Calculations on hexagonal Y$_3$Au$_2$Cd$_3$ [P$\bar{6}$2m] with DFT-r2SCAN yield an E$_{form}$ of -0.66 eV/atom. With DFT-r2SCAN, we obtain for tetragonal Mn$_2$Ir$_4$GaAl [P4/mmm] an E$_{form}$ of -0.62 eV/atom. Calculations on hexagonal YPt$_2$Zn$_3$ [P6/mmm] with rMS-RPBEl (remark: doubtful: it includes the strain energy of another functional's geometry) yield an E$_{form}$ of -0.76 eV/atom. With mBEEF, we obtain for tetragonal LaAgN [P4/nmm] an E$_{form}$ of -0.76 eV/atom. With DFT-HSE06, we obtain for monoclinic Nb$_2$PbO$_6$ [C2/c] (remark: doubtful: it includes the strain energy of another functional's geometry) an E$_{form}$ of -2.50 eV/atom. With DFT-PBEsol, we obtain for BeHg3TeS3 [Amm2] an E$_{form}$ of -0.28 eV/atom. With DFT-r2SCAN, we obtain for Mg2ScHg [I4/mmm] an E$_{form}$ of -0.26 eV/atom. With DFT-r2SCAN, we obtain for SbGaCl6 [R-3] an E$_{form}$ of -1.04 eV/atom. With PBEsol+D3, we obtain for triclinic AgGaClBr$_3$ [P1] (remark: doubtful: it includes the strain energy of another functional's geometry) an E$_{form}$ of -0.89 eV/atom. With DFT-r2SCAN, we obtain for cubic NaPbHfNbO$_6$ [F$\bar{4}$3m] an E$_{form}$ of -2.80 eV/atom. Calculations on rhombohedral La$_4$ZnAg$_2$In [R$\bar{3}$m] with DFT-HSE06 (remark: doubtful: it includes the strain energy of another functional's geometry) yield an E$_{form}$ of -0.38 eV/atom. Calculations on ErCuO3 [R-3c] with DFT-PBEsol (remark: not the ground state) yield an E$_{form}$ of -1.93 eV/atom. With DFT-r2SCAN, we obtain for triclinic CdHg$_5$S$_2$Se$_4$ [P1] (remark: doubtful) an E$_{form}$ of -0.31 eV/atom. With WC, we obtain for trigonal Pb$_5$HgS$_3$Te$_3$ [P3m1] an E$_{form}$ of -0.37 eV/atom. With DFT-HSE06, we obtain for monoclinic InBi$_3$STe$_5$ [Cm] (remark: doubtful: it includes the strain energy of another functional's geometry) an E$_{form}$ of -0.30 eV/atom. Calculations on AgBr4 [C2/m] with LAK (remark: doubtful: it includes the strain energy of another functional's geometry) yield an E$_{form}$ of -0.32 eV/atom.